An O atom (bonded to 1 In, 1 Ga and 2 Zn; 2.68 Å from the defect) at interstitial H (charge -1; as a hydroxyl; nearest metals In at 2.5 Å, Zn at 2.5 Å, In at 2.8 Å, Ga at 2.9 Å and In at 3.0 Å) in amorphous InGaZnO4 of low density (4.75 g/cm³) was studied in LAK on r²SCAN geometries (remark: such values missed their lab check; a learned potential made the glass; metals trap two of the electrons, and in HSE06 such forms are almost never as stable as charge +1), where its ¹⁷O C_Q equals 3.11 MHz. Within r²SCAN, an O atom (bonded to 1 In, 1 Ga and 2 Zn at 1.93 to 2.29 Å) in non-crystalline In–Ga–Zn oxide with [In]:[Ga]:[Zn] = 1:2:1 (defect-free, melt-quenched sample 2) (remark: such values missed their lab check; a learned potential made the glass; the sign means little, as η is near 1) is found to have a ¹⁷O C_Q of 2.21 MHz and a quadrupolar asymmetry parameter η_Q of 0.91. Within r²SCAN with semicore states, an O atom (bonded to 4 In at 2.10 to 2.36 Å) in non-crystalline In–Ga–Zn oxide with [In]:[Ga]:[Zn] = 5:1:3 (defect-free, melt-quenched sample 3) (remark: such values missed their lab check; a learned potential made the glass) is found to have a ¹⁷O C_Q of 2.78 MHz. An O atom (bonded to 1 In and 2 Ga; 2.71 Å from the defect) at an O vacancy holding two H (charge 0; as two H on metals; the missing O was bonded to 1 In and 2 Ga; nearest metals Ga at 1.9 Å, Ga at 2.0 Å, In at 2.2 Å, In at 3.5 Å and Ga at 3.7 Å) in In-Ga-O in the amorphous phase (In:Ga at. ratio 1:1) was studied in LAK on r²SCAN geometries (remark: such values missed their lab check; a learned potential made the glass), where its ¹⁷O C_Q equals 4.47 MHz. An O atom (bonded to 2 In, 1 Ga and 1 Zn; 3.45 Å from the defect) at interstitial H (charge +1; as a hydroxyl; nearest metals Ga at 2.4 Å, Zn at 2.8 Å, In at 2.8 Å, In at 3.4 Å and In at 3.5 Å) in non-crystalline In–Ga–Zn oxide with [In]:[Ga]:[Zn] = 2:3:1 was studied in HSE06 on r²SCAN geometries (remark: such values missed their lab check; a learned potential made the glass), where its ¹⁷O C_Q equals 3.46 MHz. Within r²SCAN, an O atom (bonded to 2 Ga and 2 Zn; 2.89 Å from the defect) at interstitial H (charge -1; as H on metal; nearest metals Ga at 1.6 Å, Zn at 1.8 Å, Zn at 2.8 Å, Ga at 2.9 Å and Ga at 2.9 Å) in Ga-Zn-O in the amorphous phase (Ga:Zn at. ratio 1:2) (remark: such values missed their lab check; a learned potential made the glass; usually not the lowest form at this charge) is found to have a ¹⁷O C_Q of 3.31 MHz and a quadrupolar asymmetry parameter η_Q of 0.20. Within r²SCAN with semicore states, an O atom (bonded to 1 In and 2 Ga at 1.85 to 2.16 Å) in non-crystalline In–Ga–Zn oxide with [In]:[Ga]:[Zn] = 2:2:1 (defect-free, melt-quenched sample 2) (remark: such values missed their lab check; a learned potential made the glass) is found to have a ¹⁷O C_Q of 5.44 MHz. An O atom (bonded to 4 In; 3.68 Å from the defect) at an O vacancy (charge 0; the missing O was bonded to 3 In; nearest metals In at 1.7 Å, In at 2.1 Å, In at 2.3 Å, In at 3.3 Å and In at 4.0 Å) in amorphous In2O3 was studied in HSE06 on r²SCAN geometries (remark: such values missed their lab check; a learned potential made the glass; the structure isn't a minimum in HSE06; it may ionize in a larger cell), where its ¹⁷O C_Q equals 4.77 MHz. Within r²SCAN, an O atom (bonded to 4 Ga; to 3 Ga without the defect; 3.50 Å from the defect) at an O vacancy holding one H (charge -1; as H on metal; the missing O was bonded to 3 Ga; nearest metals Ga at 1.6 Å, In at 1.8 Å, Ga at 2.1 Å, Ga at 3.1 Å and Ga at 3.4 Å) in amorphous In-Ga oxide (In:Ga = 1:5) (remark: such values missed their lab check; a learned potential made the glass; metals trap two of the electrons, and in HSE06 such forms are almost never as stable as charge +1) is found to have a ¹⁷O C_Q of 2.53 MHz and a quadrupolar asymmetry parameter η_Q of 0.45. An O atom (of a hydroxyl; neighbours Ga at 1.90 Å (which has 4 O), Zn at 2.00 Å (4 O); H at 0.974 Å; 0.97 Å from the defect) at interstitial H (charge -1; as a hydroxyl; nearest metals Ga at 2.4 Å, Zn at 2.7 Å, Ga at 2.8 Å, Zn at 2.8 Å and Zn at 3.0 Å) in non-crystalline In–Ga–Zn oxide with [In]:[Ga]:[Zn] = 3:1:1 was studied in LAK on r²SCAN geometries (remark: such values missed their lab check; a learned potential made the glass; it may ionize in a larger cell; metals trap two of the electrons, and in HSE06 such forms are almost never as stable as charge +1; includes a lasting rearrangement of the glass; the sign means little, as η is near 1), where its ¹⁷O C_Q equals -6.42 MHz and its quadrupolar asymmetry parameter η_Q equals 1. Within HSE06 on r²SCAN geometries, an O atom (bonded to 2 In and 1 Zn; 3.07 Å from the defect) at an O vacancy (charge +2; the missing O was bonded to 4 In; nearest metals In at 1.8 Å, In at 2.3 Å, In at 2.7 Å, In at 2.7 Å and In at 3.4 Å) in In-Zn-O in the amorphous phase (In:Zn at. ratio 1:1) (remark: such values missed their lab check; a learned potential made the glass; the structure isn't a minimum in HSE06; includes a lasting rearrangement of the glass) is found to have a ¹⁷O C_Q of 6.14 MHz. An O atom (bonded to 2 Ga and 1 Zn; 3.00 Å from the defect) at interstitial H (charge +1; as a hydroxyl; nearest metals Ga at 2.2 Å, Ga at 2.3 Å, Ga at 2.6 Å, Ga at 2.8 Å and Ga at 3.4 Å) in amorphous Ga-Zn oxide (Ga:Zn = 2:1) was studied in LAK on r²SCAN geometries (remark: such values missed their lab check; a learned potential made the glass), where its ¹⁷O C_Q equals 4.95 MHz. An O atom (bonded to 1 In and 3 Zn at 1.95 to 2.25 Å) in In-Zn-O in the amorphous phase (In:Zn at. ratio 1:3) (defect-free, melt-quenched sample 2) was studied in HSE06 on r²SCAN geometries (remark: such values missed their lab check; a learned potential made the glass), where its ¹⁷O C_Q equals -1.41 MHz. An O atom (bonded to 1 Ga and 3 Zn; 3.66 Å from the defect) at interstitial H (charge +1; as a hydroxyl; nearest metals Zn at 2.2 Å, Zn at 2.4 Å, Ga at 2.4 Å, Zn at 2.5 Å and Zn at 2.5 Å) in amorphous In-Ga-Zn oxide (In:Ga:Zn = 1:3:2) was studied in HSE06 on r²SCAN geometries (remark: such values missed their lab check; a learned potential made the glass), where its ¹⁷O C_Q equals -3.26 MHz. An O atom (bonded to 1 In, 1 Ga and 2 Zn at 1.83 to 2.25 Å) in amorphous In-Ga-Zn oxide (In:Ga:Zn = 5:1:6) (defect-free, quenched sample 2) was studied in r²SCAN with semicore states (remark: such values missed their lab check; a learned potential made the glass), where its ¹⁷O C_Q equals 4.52 MHz. An O atom (bonded to 2 In and 1 Zn; 3.16 Å from the defect) at interstitial H (charge -1; as H on metal; nearest metals Zn at 1.6 Å, Zn at 1.7 Å, Zn at 2.9 Å, Ga at 3.2 Å and In at 3.5 Å) in non-crystalline In–Ga–Zn oxide with [In]:[Ga]:[Zn] = 1:1:4 was studied in HSE06 on r²SCAN geometries (remark: such values missed their lab check; a learned potential made the glass; usually not the lowest form at this charge; includes a lasting rearrangement of the glass), where its ¹⁷O C_Q equals 5.30 MHz.